{"compound": "AcBiSe", "space_group": "I4/mmm", "method": "DFT (r2SCAN)", "formation energy [eV per atom]": -1.68}
{"compound": "MgBe2Ta2N4", "space_group": "R-3m", "method": "hybrid DFT (HSE06)", "calculated band gap [eV]": 1.02}
{"compound": "Ba2B3S6I", "space_group": "R32", "method": "hybrid DFT (HSE06)", "remark": "without LO-TO splitting", "highest zone-center phonon frequency [cm⁻¹]": 956}
{"compound": "AcBO3", "space_group": "P21/m", "method": "hybrid DFT (HSE06)", "calculated band gap [eV]": 6.10}
{"compound": "NaCaAl4", "space_group": "F-43m", "method": "DFT (r2SCAN)", "redness a* less yellowness b*": 4}
{"compound": "RaZnAsF", "space_group": "P4/nmm", "system": "temperature: 300", "method": "r2SCAN+rVV10", "lattice thermal conductivity in its best direction at 300 K by the Boltzmann equation in r2SCAN [W/(m K)]": 4.45, "lattice thermal conductivity in r2SCAN with dispersion forces at 300 K in the worst direction [W/(m K)]": 2.87, "ratio of the lattice thermal conductivity in r2SCAN with dispersion forces at 300 K in the best direction to that in the worst": 1.5, "mean lattice thermal conductivity with one isotope of each element at 300 K by the Boltzmann equation in r2SCAN [W/(m K)]": 3.95, "mean width of the phonons, as a share of their frequency, in r2SCAN with dispersion forces at 300 K [%]": 2.0, "share of the lattice thermal conductivity that is tunnelling between modes at 300 K by the Boltzmann equation in r2SCAN [%]": 3}
{"compound": "K2PtS2", "space_group": "Immm", "method": "DFT (r2SCAN)", "lattice thermal conductivity in its best direction at 300 K by the Boltzmann equation in r2SCAN [W/(m K)]": 8.01, "free path beyond which half of the heat is carried at 300 K by the Boltzmann equation in r2SCAN [nm]": 15.5, "mean lattice thermal conductivity with one isotope of each element at 300 K by the Boltzmann equation in r2SCAN [W/(m K)]": 3.89, "share of the heat-carrying phonons' scattering that is by four-phonon collisions at 300 K by the Boltzmann equation in r2SCAN [%]": 12}
{"compound": "HoH2", "space_group": "Fm-3m", "method": "DFT (r2SCAN)", "highest vibration at Γ, without the longitudinal shift [cm⁻¹]": 1162, "lowest optical vibration [cm⁻¹]": 928, "frequency of H in step with its own copies [cm⁻¹]": 1049}
{"compound": "PdTlSb", "space_group": "P2_13", "method": "DFT (r2SCAN)", "volume [Å³ per atom]": 24.8}
{"compound": "Sn2SI2", "space_group": "R-3m", "method": "DFT (r2SCAN)", "mean electron effective mass [electron masses]": 0.31}
{"compound": "Pd2Cd2In", "space_group": "P4/mbm", "method": "PET-OMAD, Reuss's bound at 300 K (on a structure that the potential relaxed and DFT didn't)", "Reuss bulk modulus at 300 K by a learned potential [GPa]": 52}
{"compound": "Li3Tl", "space_group": "Fm-3m", "method": "DFT (r2SCAN)", "density [g/cm³]": 5.11, "energy above competing phases [meV/atom]": -6, "cohesive energy [eV/atom]": 1.96, "states at Fermi level [per eV per atom]": 0.36}
{"compound": "Cs2LiNbO4", "space_group": "Cmc2_1", "method": "DFT (r2SCAN)", "calculated band gap [eV]": 4.97}
{"compound": "MgAlGe", "space_group": "P4/nmm", "method": "DFT (PBEsol)", "volume [Å³ per atom]": 18.7}
{"compound": "Li2HgO2", "space_group": "I4/mmm", "method": "DD-r2SCANH with spin-orbit coupling", "excess of the least direct gap over the band gap by DD-r2SCANH [eV]": 0.56}
{"compound": "ScHfN2", "space_group": "Fd-3m", "method": "DFT (r2SCAN)", "volume [Å³ per atom]": 11.5}
{"compound": "RbBr2Cl", "space_group": "R3m", "method": "an independent-particle absorption spectrum (r2SCAN+rVV10, shifted to HSE06's gap)", "birefringence at 589 nm": 1.106, "calculated height of the onset of absorption above the band gap [eV]": 0.31}
{"compound": "Na2LiPS4", "space_group": "I-42m", "method": "r2SCAN+rVV10", "formation energy [eV per atom]": -1.06}
{"compound": "PdAlGe", "space_group": "F-43m", "method": "r2SCAN, for the best-conducting or the mean polarisation", "remark": "above a zero of ε1 at 2.10 eV that is too damped to count", "energy of the lowest plasmon for the best-conducting or the mean polarisation [eV]": 16.64}
{"compound": "NbPb4Se2", "space_group": "P3m1", "method": "r2SCAN+rVV10", "volume [Å³ per atom]": 26.9}
{"compound": "Bi2InSe4I", "space_group": "R3m", "method": "r2SCAN+rVV10, averaged at 300 K", "mean hole mass [mₑ]": 1.94}
{"compound": "KNbB2O6", "space_group": "Pmn21", "system": "no spin", "method": "r2SCAN+rVV10", "density [g/cm³]": 3.13, "cohesive energy [eV/atom]": 6.43}
{"compound": "Ba8Hf7TiO24", "space_group": "Amm2", "method": "DFT (r2SCAN)", "formation energy [eV per atom]": -3.62}
{"compound": "SrHgSn2O6", "space_group": "Pmn2_1", "system": "temperature: 300", "method": "Boltzmann equation in r2SCAN", "mean lattice thermal conductivity in r2SCAN at 300 K [W/(m K)]": 1.68}